First-principles data

According to DFT (r2SCAN), Ta on the Si site at the Σ11 (113)[1-10] symmetric tilt grain boundary of fluorite-structured CoSi2 (1.07 solute atoms per nm²) (remark: not checked against measurements) has an E_seg (best site, relative to the matching site in bulk CoSi2, negative if bound) of -0.59 eV.